Simulation summary

At the HSE06 level, MgAgGaSe3 (#8) shows a calculated band gap Eg of 1.27 eV. At the LC-ωPBE level, Cs2SrCdCl6 (#225) shows a calculated band gap Eg of 11.13 eV. According to B1WC, Ag2AuGaF6 (#12) has a calculated band gap Eg of 2.63 eV. According to vdW-DF3-opt1, InGa5P3As3 (#156) (same cell size and shape as InGa5P3Sb3) has a calculated band gap Eg of 0.00 eV. According to PBEsol, Zr2Mo3Cr (#166) has a calculated band gap Eg of 0.00 eV. At the r2SCAN level, titanium phosphide (#160) shows a calculated band gap Eg of 0.00 eV. According to HSEsol, Ti3RuRh2 (#123) has a calculated band gap Eg of 0.00 eV. According to HSE06, ScCu4Ga (Cmmm) has a calculated band gap Eg of 0.00 eV. At the r2SCAN+D3(BJ)-ATM level, Au4H4SeS3 (Cm) shows a calculated band gap Eg of 1.96 eV. According to LDA, RbGaH (#166) (same cell size and shape as KGaH) has a calculated band gap Eg of 0.00 eV. At the HSE06 level, CsAgSeF6 (#149) shows a calculated band gap Eg of 5.48 eV. According to evGW0@r2SCAN, ordered Cd0.5Hg0.25Zn0.25S (#160) (ε_[1-100] = +1%, uniaxial) has a calculated band gap Eg of 1.54 eV. At the rev-vdW-DF2 level, Pt2Cu3Ni3 (#69) shows a calculated band gap Eg of 0.00 eV. At the r2SCAN+D3(BJ) level, nitrogen dioxide (#204) (at p = 1 GPa) shows a calculated band gap Eg of 3.11 eV. According to HISS, K2LaTlI6 (#146) has a calculated band gap Eg of 4.25 eV. According to TASK, Rb2PdClF2Br (Amm2) has a calculated band gap Eg of 2.06 eV.